r²SCAN+rVV10 run on Li2CeI6 in #162 finished: formation energy = -1.3 eV per atom
vdW-DF3-opt2 run on HoAu4 in #87 (remark: 4f levels left out) finished: calculated band gap = 0.0 eV
GGA-PBE run on HfNiZn in #189 finished: density = 10.85 g/cm³, energy above competing phases = -52 meV/atom, cohesive energy = 4.52 eV/atom, states at Fermi level = 0.68 per eV per atom
r²SCAN+rVV10 run on Rb2Pt3O8 in #12 finished: formation energy = -0.9 eV per atom
r²SCAN+U run on CrTcF6 in #139 finished: formation energy = -2.6 eV per atom
GGA-PBE run on Fe(OH)2 in P-3m1 finished: calculated least direct gap = 0.39 eV
r²SCAN run on manganese antimonide in #216 finished: density = 4.92 g/cm³, energy above competing phases = 323 meV/atom, cohesive energy = 2.80 eV/atom, states at Fermi level = 0.36 per eV per atom; vs experimental value: MnSb (P63/mmc): density = 6.9 g/cm³
HSE run on Cs2Hg3Te4 in #62 finished: calculated band gap = 1.4 eV